First-principles data

We ran rev-vdW-DF2 on AlH3(N(CH3)3) on Ir(111) with 6.8 Cl nm⁻² preadsorbed (1.03 nm² of surface per periodic cell) (remark: an adsorbed state may be short-lived; it may split as it lands) and found that its shortest bond from adsorbate Al to surface Ir is 2.49 Å, its shortest bond from adsorbate H to surface Ir is 1.64 Å, its Al-N bond length within the adsorbate is 2.01 Å, its C-N bond length within the adsorbate is 1.50 Å and its Al-H bond length within the adsorbate is 1.96 Å.